Calculated properties

formula	symmetry	case	method	remark	average volume per atom [Å3/atom]
Mn₂OsSi (manganese osmium silicide)	Pmmm	-1.2% biaxial strain parallel to (100)	DFT-PBEsol	doubtful	11.8
AgTlGeCl6	P312	-	SevenNet-l3i5 (machine-learned potential)	-	30.2
Sc-Zr-Zn compound Sc₂ZrZn₆	P6/mmm	-	DFT-r2SCAN	-	17.0
B4PAs2Sb	Pmm2	+1% biaxial strain in the (100) plane	GFN1-xTB (tight binding)	-	13.8